DFT results

[rev-vdW-DF2] As4Te3S3 (Cm), +2.4% biaxial strain in the (001) plane: calculated energy band gap = 0.56 eV
[optB88-vdW] LiBrF₆ (R3̄m): calculated energy band gap = 3.26 eV
[r²SCAN] Cs₂GaH₄F (P4/mmm): calculated energy band gap = 1.31 eV
[HSE] CuMgSe₂ (Cmc2₁): calculated energy band gap = 0.00 eV
[LDA] strontium trisulfide (Aea2), -1.2% biaxial strain parallel to (001): calculated energy band gap = 0.96 eV
[vdW-DF-cx] Mg4Sn3GeAs8 (P1), +2% uniaxial strain along [001], other dimensions held: calculated energy band gap = 0.57 eV
[WC] Sc₅Co₄Si (P4/mmm): calculated energy band gap = 0.00 eV
[HSE] MnSnSe₄ (P2/m), ↑↓↑↓ spin order: calculated energy band gap = 0.00 eV